DFT results

Task: estimate the vdW-DF-C09 result for Ca1 Cd1 O4 Zn2 (Amm2, no. 38).
Answer: hole effective mass (harmonic mean over directions) 0.642 m₀

Task: estimate the GGA-PBEsol result for Al1 Cu1 V2 (P3m1, no. 156).
Answer: electronic DOS in a window of about ±0.2 eV centered on the Fermi energy 1.020 states/eV per atom and ⟨v<sub>F</sub>⟩ 2.350 10⁵ m/s

Q: What does GGA-PBE give for Al1 As2 Ga2 Sb1 (Pm, no. 6)?
A: The Hill shear modulus is 35.15 GPa, the VRH-averaged elastic modulus E is 87.02 GPa, the Poisson's ratio (Voigt–Reuss–Hill average) is 0.238, the empirical-model Hv is 5.308 GPa, the longitudinal acoustic velocity (polycrystalline average) is 4.651 km s⁻¹ and the polycrystalline transverse sound velocity is 2.728 km s⁻¹.

Task: estimate the r²SCAN result for KMgP (P4/nmm) (-4.5% biaxial strain in the (110) plane) (remark: without LO-TO splitting).
Answer: highest-frequency Γ mode without LO–TO splitting 361 cm-1

Task: estimate the r²SCAN result for orthorhombic dicalcium silicide (Pnma, no. 62) (+1.8% shear, axes [100] and [010]) (remark: without LO-TO splitting).
Answer: highest-frequency Γ mode without LO–TO splitting 270 cm-1

Task: estimate the LDA result for Al2 Cd1 O6 Sn1 (P-3m1, no. 164) ((0001)-plane biaxial strain: +1.5%, cell clamped out of plane).
Answer: calculated band gap 0.0 eV

Q: What does LDA give for SnGeS3Se (P1) (+3% biaxial strain in the (001) plane, other dimensions held)?
A: The electron band mass is 0.28 m₀.

Task: estimate the GGA-PBE result for Zr3Fe3C (Fd-3m).
Answer: largest atomic spin magnetic moment 2.120 μB

Q: What does PBE0@PBE give for As1 Au1 O6 Sn2 (Pmm2, no. 25)?
A: The calculated band gap is 2.0 eV.

Q: What does WC give for Mg1 Se2 Zn1 (R-3m, no. 166) (remark: doubtful: the gap is so narrow that the bands may be inverted)?
A: The hole effective mass (harmonic mean over directions) is 0.560 m₀.

Q: What does GFN1-xTB (tight binding) give for NbWMo2S8 (Pmm2)?
A: The volume per atom is 17 Å^3/atom.

Task: estimate the r2SCAN+rVV10 result for LaScGa2O6 (I-42m).
Answer: hole effective mass (harmonic mean over directions) 1.047 m₀